{"compound": "Au6Ag5In", "system": "(001) film, about 12 Å thick ({110} on the underlying tetragonal axes), with Pd for the outermost Au", "method": "r²SCAN", "work function [eV]": 4.44}